WRuCu [I4mm] / SG4 / V/N: 13.6 Å³/atom
AgGaGeSe$_4$ [I-4] / r2SCAN / computed band gap E$_g$: 1.59 eV [experiment: AgGaGeSe4 (tetragonal): band gap = 2.27 eV]
Mg$_2$LuSbO$_6$ [C2/m] / PBEsol / E$_{form}$: -2.50 eV per atom
silicon diselenide [Ibam], at 4 gigapascals / TASK / computed E$_g$ (direct): 2.971 eV
C$_6$H$_2$B$_2$Cl$_2$Se$_4$ [P-1], ε$_{biax}$ = -3% in the (001) plane / r²SCAN+D3(BJ) (remark: doubtful) / harmonic mean of the directional hole effective masses: 2.131 m_0
ordered In$_{0.8}$Al$_{0.2}$P$_{0.8}$Sb$_{0.2}$ [Imm2], at 4 gigapascals / HSEsol (remark: doubtful) / k (589 nm): 0.197 / index of refraction n for 193 nm light: 1.472
ordered Al$_{0.5}$Ga$_{0.5}$P$_{0.25}$As$_{0.75}$ [F-43m] / HSE06 / computed band gap E$_g$: 2.00 eV
ordered Zr$_{0.5}$Ti$_{0.5}$O$_2$ [I4$_1$md], at 12 gigapascals / revTPSS / harmonic mean of the directional hole effective masses: 1.854 m_0